First-principles data

B2 TiCu
functional: revPBE
remark: doubtful
magnetization M: 0.4 Bohr magnetons per atom

orthorhombic NiCo (Imma)
functional: BLYP
magnetization M: 1.1 Bohr magnetons per atom
expt.: Co0.5Ni0.5 (alloy, Fm-3m): saturation moment per atom = 1.14 μB

tetragonal NiFe2 (I4/mmm)
functional: PBEsol
magnetization M: 1.8 Bohr magnetons per atom

VScTe10, two-dimensional crystal, in-plane strain: -1.6%, biaxial
functional: PBE
magnetization M: 0.1 Bohr magnetons per atom